At the r²SCAN shifted to the HSE06 gap level, SrTmIO6 (#163) (remark: 4f levels left out) shows an onset of direct absorption at 1 per μm of 5.12 eV, a calculated onset above band gap of 0.57 eV, an onset of direct absorption at 10 per μm of 5.57 eV, a direct absorption at 589 nm of 0.00 per μm and an efficiency of an ideal solar cell 0.5 μm thick by direct absorption of 0.0 %. At the r²SCAN+U shifted to the HSE06 gap level, BaMo2(P2O7)2 (#15) shows an onset of direct absorption at 1 per μm of 4.32 eV, a calculated onset above band gap of 0.44 eV, an onset of direct absorption at 10 per μm of 6.05 eV, a direct absorption at 589 nm of 0.00 per μm and an efficiency of an ideal solar cell 0.5 μm thick by direct absorption of 0.0 %. At the r²SCAN+U shifted to the HSE06 gap level, MnScF7 (P21) shows an onset of direct absorption at 1 per μm of 5.00 eV, a calculated onset above band gap of 0.28 eV, an onset of direct absorption at 10 per μm of 5.69 eV, a direct absorption at 589 nm of 0.00 per μm and an efficiency of an ideal solar cell 0.5 μm thick by direct absorption of 0.0 %. According to r²SCAN+rVV10 shifted to the HSE06 gap, ZnC4N2S4O8F12 (P21/c) has an onset of direct absorption at 1 per μm of 7.68 eV, a calculated onset above band gap of 0.05 eV, an onset of direct absorption at 10 per μm of 8.07 eV, a direct absorption at 589 nm of 0.00 per μm and an efficiency of an ideal solar cell 0.5 μm thick by direct absorption of 0.0 %.